Simulation summary

Calculations on Si2O(BO3)2 in C2 with r2SCAN meta-GGA yield a ΔHf of -2.77 eV/atom. With HSE06 with independent particles, at long wavelengths, we obtain for Tl3MoBrF5 in Cm (wavelength: 193) a HSE06 independent-particle refractive index in the long-wavelength limit of 1.86 and a zero-frequency IPA birefringence from the HSE06 band structure of 0.029. Calculations on KTlCdSe3 in Cc with HSE06 hybrid DFT yield a computed bandgap of 1.61 eV. Calculations on CaPb2SnTe4 in R-3m (temperature: 900, bands: hse06, carriers: electrons, doping: 19) with AMSET without the carriers' screening of phonons (r2SCAN's bands fitted to HSE06's, with spin-orbit coupling) yield an AMSET thermopower at n = 10¹⁹ cm⁻³ and T = 900 K of -223 μV/K, a maximum n-type power factor at 900 K (AMSET) of 4.7 μW/(cm K²), a maximum n-type power factor along the best axis at 900 K (AMSET) of 4.2 μW/(cm K²), an AMSET n-type PF_best/PF_worst at 900 K and the optimal doping for the best axis of 12.6 and a peak dimensionless figure of merit for electron carriers at 900 K with an assumed phonon thermal conductivity κph of 0.23. With r2SCAN meta-GGA, we obtain for Mn2BPN4 in I-4 a computed bandgap of 1.77 eV. Calculations on WRu3 in P-6m2 with r2SCAN, from the optical spectrum yield a conduction-electron plasma energy of 6.99 eV. With r2SCAN+rVV10, we obtain for Be4Si2CN4 in I-4m2 a ΔHf of -1.05 eV/atom. Calculations on NaLuO2 in R-3m with r2SCAN meta-GGA yield a ΔHf of -3.06 eV/atom. With r2SCAN+rVV10, we obtain for Mg8CuAg7Sb8 in C2 a V/N of 21.7 Å^3/atom. Calculations on Cu4Cd2Zn in R-3 (element: Zn) with r2SCAN, harmonic yield a one-dimensional root-mean-square displacement of zinc at 298 K from r2SCAN of 0.121 Å. With r2SCAN meta-GGA, we obtain for Cu5S2Cl3 in P3m1 a V/N of 18.7 Å^3/atom. With HSE06 hybrid DFT, we obtain for hexagonal Bi2Ge2Te5 (remark: without spin-orbit coupling) a computed bandgap of 0.91 eV.